Calculations on Sn$_{6}$V$_{6}$Gd (P6/mmm, #191) with r²SCAN yield a pressure derivative of the highest mode frequency of 5.2 cm-1/GPa, a −∂ln ν/∂ln V for the topmost phonon mode of 1.61, a minimum Grüneisen coefficient of vibrational modes with wavenumbers of at least 50 cm-1 of 0.9 and a bulk modulus (K) of 87 GPa.

With r²SCAN, we obtain for Mo$_{2}$NaK$_{3}$O$_{8}$ (C2/c, #15) a pressure derivative of the highest mode frequency of 4.6 cm-1/GPa, a −∂ln ν/∂ln V for the topmost phonon mode of 0.15 and a bulk modulus (K) of 30 GPa.